Calculated properties

When RhCo7 in Fm-3m (+3% biaxial strain in the (001) plane) is calculated with DFT-PBEsol, the total energy per atom referenced to zero strain is 15.17 meV per atom and the half-trace of the in-plane stress tensor (compression negative) is 6.702 GPa.

When the Pb-Pd-Bi compound PbPd6Bi in Amm2, no. 38 is calculated with MACE-MPA-0 (machine-learned potential), the GH is 39.30 GPa, the E_Hill is 107.1 GPa, the highest zone-center phonon frequency of the computed cell is 156.8 cm^-1, the ΔE vs. P4/mmm order is 1.763 meV per atom, the νH is 0.363 and the isotropic aggregate VP is 3.846 km/s.

When the copper mercury aluminum sulfide Cu2HgAl2S5 in Cm, no. 8 is calculated with MACE-MPA-0 (machine-learned potential), the softest optical mode frequency at q = 0 (negative if unstable) is 33.27 cm^-1.

We ran DFT-PBEsol on the palladium cobalt nickel silicide PdCoNiSi6 in Imm2, no. 44 and found that its calculated E_gap is 0.00 eV.

When the cesium gold hafnium selenide Cs2Au2HfSe4 in C222, no. 21 (on the lattice of Cs2Ag2HfSe4) is calculated with DFT-r2SCAN, the nearest-neighbor distance averaged over all atoms is 2.836 angstrom and the mean distance d_avg of the 4 nearest atoms from the Au site is 2.684 angstrom.

We ran SCAN on the Ta-Re-Ga compound TaRe2Ga in P4/mmm, no. 123 and found that its average DOS within approximately ±0.2 eV of the Fermi level is 0.706 states/eV per atom and its mean Fermi velocity ⟨vF⟩ is 4.868 10⁵ m/s.

We ran SevenNet-0 (machine-learned potential) on Ni3PO7 in R3m, no. 160 (remark: not the ground state) and found that its cell volume per atom is 11.3 Å³/atom.

When VInF3 in Pm-3m is calculated with DFT-PBEsol, the cell volume per atom is 14.2 Å³/atom.